DFT results

At the DFT (PBEsol) level, a zirconium substitutional on scandium (14-fold site) in Sc4Pt2NiZn (No. 166) (1 in 16) shows a substitution energy of 0.50 eV. According to DFT (LDA), neutral selenium on the platinum site in SnPtSe4 (No. 164) (24-atom cell, from the pure elements) (remark: doubtful: it includes the strain energy of another functional's geometry) has a defect formation energy of 1.51 eV. According to DFT (r2SCAN), TaNb4Mn5 (No. 123) has a density of states within about 0.2 eV of the Fermi level of 0.261 states/eV per atom. At the MACE-MPA-0+D3(BJ) (machine-learned potential) level, LaGaAl2O6 (No. 2) shows a volume of 12.4 Å³/atom. At the DFT (r2SCAN) level, a phosphorus substitutional on selenium (site 2 of 2) in ZnIn2S2Se2 (No. 1) (1 in 10) shows a net spin moment of the cell of 1 μB and a largest spin moment on one atom of 0.482 μB. At the hybrid DFT (HSE06) level, NaBa3SbO6 (No. 167) shows a computed widest gap near the Fermi level of 4.676 eV and a computed gap between filled and empty levels of 4.676 eV. At the DFT (r2SCAN) level, W substituting for V (site 1 of 2) in TaV3Mo4 (Pmmm) (1 in 12) shows a lattice constant a of 3.111 Å, a lattice constant b of 4.408 Å, a lattice constant c of 8.763 Å, a mean distance from the doped site to its 8 nearest neighbours of 2.679 Å and a change in volume per atom of 0.685 %. At the MACE-MPA-0 (machine-learned potential) level, a tantalum substitutional on copper (site 2 of 2) in kesterite-type Cu2ZnGeTe4 (1 in 8) shows a substitution energy of 1.52 eV. According to hybrid DFT (HSE06), a phosphorus substitutional on tellurium in Na3TeH (No. 194) (1 in 6) has a computed widest gap near the Fermi level of 2.144 eV, a computed gap between filled and empty levels of 0.538 eV, a net spin moment of the cell of 1 μB and a largest spin moment on one atom of 0.318 μB. At the DFT (PBEsol) level, the (100) surface plane of Cs2PbF2Cl2 (No. 139) (4.9 Å film) shows an ionization energy of 5.60 eV. According to hybrid DFT (HSE06), the (010) surface plane of Fe2Hf3Si4 (No. 12) (7.8 Å film) has a density of states within about 0.2 eV of the Fermi level of 0.301 states/eV per atom, a spin polarisation near the Fermi level of -1.61 % and a largest spin moment on one atom of 2.902 μB. According to DFT (r2SCAN), a neutral nitrogen monovacancy (site 2 of 2) in Sc3Hf2ZrN6 (No. 12) (36-atom cell) has a mean outward shift of the defect site's first shell of neighbours of 0.073 Å and a largest shift of a host atom of 0.100 Å. According to DFT (r2SCAN), Sc6P3Sb2Bi (No. 12) has a density of 5.087 g/cm³, a mean distance to the nearest neighbour of 2.741 Å, a lattice constant a of 17.48 Å, a lattice constant b of 3.925 Å, a lattice constant c of 8.047 Å and a β of the conventional cell of 105.4 °. According to DFT (PBEsol), KTlCl2 (No. 160) has a lowest optical phonon at the zone centre (negative if imaginary) of 52.30 cm⁻¹. According to DFT (PBEsol), a nitrogen substitutional on sulfur in TaSnS2Se2 (No. 164) (1 in 8) has a density of states within about 0.4 eV of the Fermi level of 0.389 states/eV per atom. At the hybrid DFT (HSE06) level, an iron substitutional on gallium (site 4 of 4) in InGa4Al3As8 (No. 6) (1 in 16) (remark: doubtful: it includes the strain energy of another functional's geometry) shows a substitution energy of 1.35 eV. At the hybrid DFT (HSE06) level, Cl substituting for O in Sr4IrO6 (R-3c) (8.33% Cl) shows a computed widest gap near the Fermi level of 1.861 eV, a computed gap between filled and empty levels of 1.494 eV, a net spin moment of the cell of 1 μB and a largest spin moment on one atom of 0.561 μB. According to hybrid DFT (HSE06), the (100) surface plane of CaBiS2Cl (No. 12) (19.7 Å film) has a computed band gap of 1.99 eV. According to hybrid DFT (HSE06), the (001) surface of HfTi4C2N3 (C2/m) (14.5 Å film) has a density of states within about 0.2 eV of the Fermi level of 0.236 states/eV per atom. According to hybrid DFT (HSE06), a neutral gallium monovacancy in MgAu8Ga2 (No. 2) (33-atom cell, from the pure elements) (remark: doubtful: it includes the strain energy of another functional's geometry) has a defect formation energy of 0.66 eV. At the DFT (PBEsol) level, a neutral nitrogen monovacancy (next to 6 In) in YIn3N4 (No. 221) (32-atom cell, from the pure elements) shows a defect formation energy of 1.34 eV. According to evGW@r2SCAN, Au substituting for Ta in β-TaNO (P21/c) (1 in 8) has a computed widest gap near the Fermi level of 1.706 eV and a computed gap between filled and empty levels of 1.706 eV. In the lab, undoped TaNO (P21/c) shows a band gap of 2.29 eV. According to DFT (PBEsol), the (010) surface plane of NiSbO2 (No. 20) (8.4 Å film) has a density of states within about 0.2 eV of the Fermi level of 0.351 states/eV per atom, a spin polarisation near the Fermi level of -36.66 % and a largest spin moment on one atom of 0.877 μB. At the hybrid DFT (HSE06) level, bct tin (No. 139) shows a density of states within about 0.2 eV of the Fermi level of 0.487 states/eV per atom and a mean Fermi velocity of 16.57 10⁵ m/s. According to hybrid DFT (HSE06), the (110) surface of CoNiCu3 (I4mm) (5.3 Å film) (remark: doubtful: the cells may be in different spin or electronic states, so their differences needn't come from the stated change) has a density of states within about 0.2 eV of the Fermi level of 0.267 states/eV per atom, a spin polarisation near the Fermi level of -7.84 % and a largest spin moment on one atom of 1.982 μB. According to r2SCAN+D3(BJ)-ATM, a neutral Ag vacancy (6-fold site) in Sr3Ag8In3 (C2/m) (28-atom cell, from the pure elements) (remark: doubtful: it includes the strain energy of another functional's geometry) has a defect formation energy of 0.53 eV. At the DFT (PBEsol) level, SnGeC2 (No. 115) shows a computed band gap of 1.23 eV. According to AM05, V15W (No. 65) has a density of states within about 0.4 eV of the Fermi level of 1.601 states/eV per atom. According to DFT (LDA), the (110) surface plane of CaIrO3-type magnesium metagermanate (10.8 Å film) has an electron affinity of 4.32 eV. According to TPSS, a neutral chromium monovacancy in 2H-chromium disulfide (No. 194) (24-atom cell) has a net spin moment of the cell of 2 μB and a largest spin moment on one atom of 1.014 μB. According to DFT (r2SCAN), a neutral indium monovacancy (site 1 of 2) in ScIn2AlN4 (No. 10) (32-atom cell) (remark: doubtful: the moment doesn't fit the electron count, so bands are partly filled on this k-mesh) has a net spin moment of the cell of 1.196 μB and a largest spin moment on one atom of 0.186 μB. At the hybrid DFT (HSE06) level, the (11-20) surface plane of Zn4SSe3 (No. 156) (7.9 Å film) shows a surface energy of 0.31 J/m2.